Simulation summary

- ordered ZnTe0.5Se0.5 (R3m): QSGW QSGW direct band gap 2.27 eV [experiment: ZnTe0.5Se0.5 (alloy, F-43m): band gap 2.12 eV]
- La3Re2O10 (C2/m): DFT-r2SCAN formation energy per atom -2.86 eV per atom
- C6H4SBr2 (P21/c): the study of doping limits (r2SCAN+rVV10, against HSE06's band edges) depth of the n-type pinning level below the bottom of the conduction band 2.21 eV
- CaZrNi2As2 (P63/mmc): DFT-r2SCAN G 54 GPa, modulus of elasticity 138 GPa
- Cu24Sn3RuW4S32 (I-42m): DFT-r2SCAN bulk elastic modulus 84 GPa
- Sc2PTe (R-3m): r2SCAN+rVV10 formation energy per atom -1.60 eV per atom
- Zn3P2S8(101) surface (I-4m2): DFT-r2SCAN γ_surf 0.18 J/m2
- Cs2MgTe2 (Ibam): DFT-r2SCAN electronic dielectric permittivity ε_el (r2SCAN meta-GGA) 3.95
- Nb3AlC (Cmcm): DFT-PBEsol mass per unit volume 7.14 g/cm³, energy relative to competing phases -1 meV per atom, electronic density of states at the Fermi level N(E_F) 0.42 per eV per atom
- 2H-AgAlO2: r2SCANh magnetization M 0.00 μB per atom
- Ruddlesden-Popper NaYTiO4 (Pbcm): DFT-r2SCAN calculated E_gap 2.96 eV
- alpha-Sb2Te3(0001) surface: band alignment in G0W0 (on r2SCAN's bands) quasiparticle ionisation energy (IE) from G_0W_0 5.13 eV, EA (G0W0) 4.67 eV
- Sr2Mg2P3 (C2/m): r2SCAN+rVV10 mass per unit volume 3.15 g/cm³, energy relative to competing phases 28 meV per atom, crystal binding energy relative to isolated atoms 3.75 eV per atom
- Sr2Rh2Sb (C2/c), (110) surface: r2SCAN+rVV10 γ_surf 1.04 J/m2
- Zn12TiGe5O24 (P1), (10-2) surface: DFT-r2SCAN γ_surf 1.14 J/m2
- AlIr2O6 (P321), neutral oxygen monovacancy (V_O): DFT-r2SCAN change in net magnetic moment per vacancy -2.18 μB